Computed values

crystal	case	functional	remark	result
TiN(111), with a full layer of NH in the places of the next N	reaction N-H* + HfCp(NMe2)3 → N-Hf(C5H5)(NMe2)2* + HNMe2 (HfCp(NMe2)3 = (cyclopentadienyl)tris(dimethylamido)hafnium), 0.93 nm² cell	r²SCAN+rVV10	not checked against measurements; the gaseous product is hardly bound there	energy of the adsorbed products relative to the separated reactants 0.46 eV
Cu (111), bare	reaction Ru(EtCp)2 → Ru(EtCp)* + EtCp* (Ru(EtCp)2 = bis(ethylcyclopentadienyl)ruthenium) at a full inhibitor layer of 1,2,4-triazole (bound by triazole → C2H2N3* + ½ H2; 5.4 per nm²), surface cell area 1.48 nm², p = 10 Pa	transition-state theory on rev-vdW-DF2//r²SCAN+rVV10	not checked against measurements; a lower path may exist; from a constrained structure, not a true saddle; the final products' energy is unknown; the inhibitors move aside, over an unknown barrier; with estimated vibrations	log10(r_net / s⁻¹) per site at 150 °C, competing reactions neglected -61.9; log10(r_net / s⁻¹) per site at 250 °C, competing reactions neglected -50.2; log10(r_net / s⁻¹) per site at 350 °C, competing reactions neglected -42.2
F-terminated amorphous HfO₂ (6.7 F nm⁻²)	reaction MoO2Cl2 → MoO2Cl* + Cl* (with one of the surface's O pulled off it and onto the Mo in the product's settled form), 1.19 nm² supercell	HSE06-D3(BJ)//r²SCAN+rVV10	r2SCAN+rVV10 missed its lab check on barriers; includes a rearrangement of the surface; one patch of a glass that a learned potential made; the slab has a lower form	reaction barrier from the adsorbed state 0.70 eV
amorphous SiO2 with 4.1 OH per nm²	reaction [C6H5O]* + MoCl5 → Cl* + [C6H5O]MoCl4 at a full inhibitor layer of phenol (bound by phenol + OH* → C6H5O* + H2O; 4.1 per nm²), less one molecule per cell,, 1.45 nm² cell	r²SCAN+rVV10	not checked against measurements; one patch of a glass that a learned potential made; the slab has a lower form	energy of the adsorbed products relative to the separated reactants -0.59 eV; overall reaction energy, separated reactants to separated products 0.36 eV
W (110), bare	H2O adsorbed on a full inhibitor layer of isopropanol (bound by iPrOH → C3H7O* + ½ H2; 4.0 per nm²), surface cell area 1.48 nm², p = 10 Pa	transition-state theory on rev-vdW-DF2//r²SCAN+rVV10	r2SCAN+rVV10 missed its lab check on layers' densities and losses; includes a rearrangement of the surface	common logarithm of the fraction of sites occupied by the intact molecule at equilibrium at 250 °C, disregarding reactions -8.3
Ru (0001), bare	reaction Hf(NMe2)4 → C8H23HfN4* + H* (by C-H scission; Hf(NMe2)4 = tetrakis(dimethylamido)hafnium) at a full inhibitor layer of p-toluidine (bound by toluidine → C7H8N* + ½ H2; 1.9 per nm²), surface cell area 1.57 nm², p = 10 Pa	transition-state theory on r²SCAN+rVV10	not checked against measurements; an unconfirmed saddle; with estimated vibrations	base-10 logarithm of the Arrhenius A factor for reaction from the adsorbed precursor state in s⁻¹ at 250 °C 8.6; log10 of the rate constant from the adsorbed state in s⁻¹ at 250 °C -3.2